| crystal | space group | case | functional | energy relative to the R3 order with 50% unlike pairs [meV/atom] |
|---|---|---|---|---|
| rhombohedral Ga3ScO6 | R3, rhombohedral | R3 configuration, 39% heteroatomic pairs | GGA-PBEsol | 1.068 |